Computed values

amorphous-phase InGaZnO4, Ga atom (bonded to 4 O; 2.26 Å from the defect) at interstitial H (charge -1; as a hydroxyl; nearest metals Ga at 2.3 Å, Ga at 2.4 Å, Zn at 2.4 Å, In at 2.6 Å and Zn at 2.7 Å) | r²SCAN (remark: such values missed their lab check; a learned potential made the glass; it may ionize in a larger cell; metals trap two of the electrons, and in HSE06 such forms are almost never as stable as charge +1; includes a lasting rearrangement of the glass) | nuclear quadrupole coupling constant C_Q of ⁷¹Ga -10.5 MHz | EFG tensor asymmetry 0.43